DFT results

* O_i near the a-La₂O₃/a-SiO₂ interface, 4.4 Å into the amorphous La2O3 from interface 1, bonded to 2 La + 1 Si at charge +2, bonded to 2 La + 1 Si at charge -2: HISS (remark: one site in one model; the defect moves or rebonds away from this site; its depth differs with its charge; the same calculation in HSE06 missed its lab check) trap energy ET − EV for the +2/0 transition, with respect to the a-La₂O₃ valence band 1.76 eV